Calculated properties

| crystal | space group | functional | enthalpy of mixing ΔH_mix from the R3m end members Ge2Si7C and Pb2Si7C [meV/atom] |
|---|---|---|---|
| PbGeSi7C | Pm | DFT (r2SCAN) | -3.761 |